First-principles data

Task: estimate the DFT-r2SCAN result for SrSiF6 in Fm-3m.
Answer: distance to the next valence band 0.00 eV

Task: estimate the r2SCAN+rVV10 result for C16H20N10O8Zn in P-1.
Answer: distance to the next valence band 0.08 eV

Task: estimate the r2SCAN+rVV10 result for Cl6GaNaZn2 in C2/c.
Answer: distance to the next valence band 0.07 eV

Task: estimate the DFT-r2SCAN result for Ba2NF in R3m.
Answer: distance to the next valence band 0.01 eV

Task: estimate the DFT-r2SCAN result for Al4O7Zn in C2/c.
Answer: distance to the next valence band 0.00 eV

Task: estimate the r2SCAN+rVV10 result for Ba3Bi3In in P6_3/m.
Answer: distance to the next valence band 0.06 eV

Q: What does DFT-r2SCAN give for Zn4V2O9 in P-3c1?
A: The distance to the next valence band is 0.00 eV.

Task: estimate the DFT-r2SCAN result for Mo2O8PmTl in P4/nnc.
Answer: distance to the next valence band 0.00 eV

Q: What does DFT-r2SCAN give for Hg(AsF6)Cl in C2?
A: The distance to the next valence band is 0.35 eV.

Task: estimate the DFT-r2SCAN result for BF4In in Pnma.
Answer: distance to the next valence band 0.00 eV

Task: estimate the r2SCAN+rVV10 result for In2S6Zn3 in P3m1.
Answer: distance to the next valence band 0.00 eV

Task: estimate the r2SCAN+rVV10 result for C7H5NOS in P-1.
Answer: distance to the next valence band 0.04 eV